Calculations on intermetallic FeCo4Ga [P3m1] with r²SCAN yield a density of 8.73 g/cm^3, an energy relative to competing phases of 33 meV atom⁻¹, an E_coh of 4.54 eV per atom and a density of states at the Fermi energy of 0.69 per eV per atom.
Calculations on erbium aluminum telluride (Er2AlTe) [Cmcm] with r²SCAN (remark: 4f moments left out) yield a magnetic moment per atom of 0.0 μB per atom.
With r2SCAN+rVV10, we obtain for the (21-30) surface of Sc3Ir2In3 [P-62m] a surface formation energy of 1.6 J/m2.
Calculations on scandium titanium nitride (Sc5TiN6) [C2/m] with r²SCAN yield a magnetic moment per atom of 0.0 μB per atom.
Calculations on magnesium cadmium oxide (MgCd3O4) [P-43m] with HSE06 with spin-orbit coupling where it matters, over all directions yield an average electron effective mass of 0.25 m0.
With r²SCAN, we obtain for intermetallic MnAl2 [P4/mmm] a maximum local moment m_max of 2.35 μ_B, a magnetic polarization J of 0.00 T, a magnitude of the spin polarization at the Fermi level of 0.00 % and a magnetic energy difference ΔE = E_other − EFM (lowest-energy other order) of -41 meV per magnetic atom.
Calculations on the V_Ru⁰ defect in yttrium nickel ruthenium germanide (YNiRuGe2) [I-4m2] with r²SCAN yield a change in net spin moment caused by a single vacancy of 0.00 μ_B.
Calculations on titanium silicide (Ti3Si) [P63/mmc] with RPBE yield a RPBE adsorption energy of OH of -2.29 eV, a ΔE_Cl (RPBE) of -2.54 eV and a RPBE adsorption energy of Cl relative to that of OH of -0.255 eV.
With r2SCAN+rVV10, we obtain for platinum boride (Pt5B2) [C2/c] a density of 18.47 g/cm^3, an energy relative to competing phases of 60 meV atom⁻¹, an E_coh of 6.36 eV per atom and a density of states at the Fermi energy of 0.30 per eV per atom.
With r2SCAN+rVV10, we obtain for Ba3Mg2O14Si4Sr [Cm] an average electron effective mass of 0.48 m0.
With r²SCAN, we obtain for In2SeS2 [Cc] a bulk modulus B0 of 24 GPa.
With r2SCAN+rVV10, we obtain for the (1-10) surface of Sr3Ga2O6 [P1] a surface formation energy of 1.2 J/m2.